Q: What does r²SCAN on HSE06 geometries give for interstitial F next to Cd at the Ga position in GaN (charge -1, spin 1/2, about C1 symmetry, nucleus: F with 3 Ga at 1.99 to 2.17 Å, 1 N at 2.24 Å and 1 Cd at 2.37 Å, part of the defect, 2.24 Å from the atom with the most spin) (remark: in a test radical the isotropic part was over 25% off the all-electron value)?
A: The isotropic ¹⁹F hyperfine coupling a is 95.0 MHz and the axial ¹⁹F hyperfine coupling b (A∥ = a + 2b) is 98.5 MHz.

Q: What does DD-PBE0 on HSE06 geometries give for F at the O position next to C at the O position in alpha-Al$_2$O$_3$ (charge +1, spin 1, about C1 symmetry, nucleus: F with 2 Al at 1.87 to 1.97 Å, part of the defect, 2.74 Å from the atom with the most spin) (remark: the ground state is unsure)?
A: The isotropic ¹⁹F hyperfine coupling a is 1.37 MHz, the axial ¹⁹F hyperfine coupling b (A∥ = a + 2b) is 5.33 MHz and the net spin on the atom (in its Voronoi cell) is 0.002 electrons.

Task: estimate the PBEsol on HSE06 geometries result for F at the O position next to C at the O position in polar orthorhombic HfO$_2$ (space group Pca2$_1$) (charge +2, spin 1/2, on the O site with 3 Hf at a mean 2.10 Å and the O site with 3 Hf at a mean 2.10 Å, about C1 symmetry, nucleus: F with 3 Hf at 2.15 to 2.43 Å, part of the defect, 2.76 Å from the atom with the most spin) (remark: the electron may be partly the host's own; in a test radical the isotropic part was over 25% off the all-electron value).
Answer: isotropic ¹⁹F hyperfine coupling a 56.0 MHz and axial ¹⁹F hyperfine coupling b (A∥ = a + 2b) 17.8 MHz

Q: What does PBEsol on HSE06 geometries give for a vacant Zr site next to F at the O position in zircon-type ZrSiO$_4$ (charge 0, spin 1/2, about C1 symmetry, nucleus: F with 1 Si at 1.62 Å and 1 Zr at 2.48 Å, part of the defect, 3.17 Å from the atom with the most spin) (remark: this charge is never the stable one; in a test radical the isotropic part was over 25% off the all-electron value)?
A: The isotropic ¹⁹F hyperfine coupling a is -2.22 MHz and the axial ¹⁹F hyperfine coupling b (A∥ = a + 2b) is 1.94 MHz.

Task: estimate the r²SCAN on HSE06 geometries result for Sc at the Hf position next to F at the O position in HfZrO$_4$ (space group Pc) (polar orthorhombic phase, Hf and Zr in alternate (001) planes, charge +1, spin 1/2, on the O site with 2 Hf and 1 Zr at a mean 2.11 Å, about C1 symmetry, nucleus: F with 1 Sc at 2.15 Å, 1 Hf at 2.26 Å and 1 Zr at 2.27 Å, part of the defect, 2.95 Å from the atom with the most spin) (remark: a lower, rearranged state exists; in a test radical the isotropic part was over 25% off the all-electron value).
Answer: isotropic ¹⁹F hyperfine coupling a -2.61 MHz and axial ¹⁹F hyperfine coupling b (A∥ = a + 2b) 1.45 MHz

Q: What does DD-PBE0 on HSE06 geometries give for F at the C position next to Al at the Si position in 4H-SiC (space group P6$_3$mc) (4H polytype, charge +1, spin 1/2, on the hexagonal site of Si and the quasi-cubic site of C, about Cs symmetry, nucleus: F with 1 Si at 1.77 Å and 1 Al at 1.95 Å, part of the defect, 2.48 Å from the atom with the most spin) (remark: this charge is never the stable one)?
A: The isotropic ¹⁹F hyperfine coupling a is 1659 MHz, the axial ¹⁹F hyperfine coupling b (A∥ = a + 2b) is 64.3 MHz and the net spin on the atom (in its Voronoi cell) is 0.120 electrons.

Task: estimate the r²SCAN on HSE06 geometries result for F at the O position next to F at the O position in Si$_2$N$_2$O (space group Cmc2$_1$) (charge -1, spin 1/2, about Cs symmetry, nucleus: F with 2 Si at 1.89 to 1.92 Å, part of the defect, 1.89 Å from the atom with the most spin) (remark: this charge is never the stable one; in a test radical the isotropic part was over 25% off the all-electron value).
Answer: isotropic ¹⁹F hyperfine coupling a 467 MHz and axial ¹⁹F hyperfine coupling b (A∥ = a + 2b) 154 MHz